{"compound": "tetragonal strontium dicarbide", "system": "(100) plane strained biaxially by +0.5%", "method": "TASK", "computed E_g [eV]": 2.60}
{"compound": "Hf1 Se2 Te2 Zr1", "space_group": "P-3m1", "system": "(0001) plane strained biaxially by +0.5%", "method": "vdW-DF3-opt1", "electronic density of states near the Fermi level (within about 0.2 eV) [states/eV per atom]": 0.261, "energy relative to the unstrained structure [meV/atom]": 0.335, "mean in-plane normal stress in the tension-positive convention [GPa]": 0.503}
{"compound": "ScZn2SbO6", "space_group": "R3", "system": "+3.6% uniaxial strain along [0001]", "method": "PBEsol+U", "average ε_∞": 4.488, "long-wavelength index of refraction (isotropic average)": 2.119, "signed birefringence (n_ε − n_ω)": 0.014}
{"compound": "Au1 C2 Si1 V4", "space_group": "P-6m2", "method": "r²SCAN", "300 K lattice-scattering resistivity in the basal plane [μΩ-cm]": 36.00, "phonon contribution to the c-axis resistivity at room temperature [μΩ-cm]": 52.67, "e-ph coupling constant": 0.446, "electron mean free path λ (300 K) [nm]": 3.712}